First-principles data

compound; space group; method; calculated least direct gap [eV]; calculated band gap with spin-orbit coupling [eV]; calculated least direct gap with spin-orbit coupling [eV]
GaGePo; R-3m; HSE; 0.16; 0.06; 0.10